KH₃PO₃F in P2₁/c, #14 by r2SCAN + SOC → spin-orbit-induced spin splitting in the valence band 0.00 meV, valence-band spin-splitting coefficient α 0.00 eV Å, conduction-band spin splitting 0.00 meV, k-linear conduction-band spin-splitting coefficient 0.00 eV Å
K₂BaGeO₄ in I-4, #82 by r2SCAN + SOC → spin-orbit-induced spin splitting in the valence band 32 meV, conduction-band spin splitting 0.00 meV
ordered Rb₀.₅K₀.₅BeCl₃ in C2/c, #15 by r2SCAN + SOC → spin-orbit-induced spin splitting in the valence band 0.00 meV, valence-band spin-splitting coefficient α 0.00 eV Å, conduction-band spin splitting 0.00 meV, k-linear conduction-band spin-splitting coefficient 0.00 eV Å
TiP₂O₇ in P2₁, #4 by r2SCAN + SOC → spin-orbit-induced spin splitting in the valence band 4 meV, conduction-band spin splitting 4 meV, k-linear conduction-band spin-splitting coefficient 0.05 eV Å
Rb₆ZnS₄ in P6₃mc, #186 by r2SCAN + SOC → spin-orbit-induced spin splitting in the valence band 12 meV, conduction-band spin splitting 0.00 meV
K₃Mg₂SbO₆ in C2/m, #12 by r2SCAN + SOC → spin-orbit-induced spin splitting in the valence band 0.00 meV, valence-band spin-splitting coefficient α 0.00 eV Å, conduction-band spin splitting 0.00 meV, k-linear conduction-band spin-splitting coefficient 0.00 eV Å
C14H10N4O4 in P-1 by r2SCAN + SOC → spin-orbit-induced spin splitting in the valence band 0.00 meV, valence-band spin-splitting coefficient α 0.00 eV Å, conduction-band spin splitting 0.00 meV, k-linear conduction-band spin-splitting coefficient 0.00 eV Å
K₆Br₅F in C2/m, #12 by r2SCAN + SOC → spin-orbit-induced spin splitting in the valence band 0.00 meV, valence-band spin-splitting coefficient α 0.00 eV Å, conduction-band spin splitting 0.00 meV, k-linear conduction-band spin-splitting coefficient 0.00 eV Å